Calculated properties

Compound; Symmetry; Case; Method; Remark; Surface energy [J/m²]
ScAs2Te2; No. 166; (0001) face; r2SCAN+rVV10; -; 0.3
LaRu2Ga2B; P4/mmm; (001) surface; r2SCAN+rVV10; -; 1.6
AlHfAu2; No. 225; (110) face; r2SCAN+rVV10; -; 1.7
Re2Ce; No. 227; (111) face, alternative termination; PBE; -; 1.9
beta-PbO2; No. 136; (110) face; r2SCAN+rVV10; -; 1.0
PtPdCaSi2; No. 107; (001) face; r2SCAN; -; 1.1
ThPtInGe2; I4mm; (112) surface; r2SCAN+rVV10; -; 0.8
CaB2C2; No. 140; (001) face, alternative termination; r2SCAN+rVV10; may be polar; 2.0
BiPt11; No. 12; (001) face; r2SCAN+rVV10; -; 1.1
AuMoTa2; No. 225; (111) face; r2SCAN+rVV10; -; 2.7
Ba2NiSi; Cmcm; (110) surface; r2SCAN; -; 0.5
InCa2N; No. 63; (041) face; r2SCAN+rVV10; -; 1.0